Within r²SCAN, Ti-doped Σ9 (221)[1-10] symmetric tilt grain boundary of fcc Cu (1 solute atom per 0.77 nm²) (remark: this method missed its lab check) is found to have an energy change on moving the solute from a substitutional site in bulk Cu to the most stable segregation site of -0.23 eV.